DFT results

Within r2SCAN, tetragonal PbSnSe₂ [P4/mmm] (remark: doubtful: it includes the strain energy of another functional's geometry) is found to have a mixing enthalpy with respect to Fm3̄m PbSe and Fm3̄m SnSe of 8.694 meV atom⁻¹.
Sn3PbSe4 [Pm-3m] was studied in PET-OMAD-S (machine-learned potential), where its mixing enthalpy with respect to Fm3̄m PbSe and Fm3̄m SnSe equals 3.383 meV atom⁻¹.
Within B3LYP, cubic Pb₃SnSe₄ [Pm3̄m] (remark: doubtful: it includes the strain energy of another functional's geometry) is found to have a mixing enthalpy with respect to Fm3̄m PbSe and Fm3̄m SnSe of 1.800 meV atom⁻¹.